Computed values

formula; symmetry; system; method; remark; ²⁷Al isotropic hyperfine coupling constant [MHz]; b(²⁷Al) = (A∥ − A_iso)/2 [MHz]
α-Al2O3; #167; (Cl_O–Vac_O) defect complex, charge 0, spin 1/2, about C1 symmetry, nucleus: Al with 5 O at 1.86 to 2.05 Å, 2.43 Å from the atom with the most spin; PBEsol on HSE06 geometries; the isotropic part lacks core polarization; 523; 20.1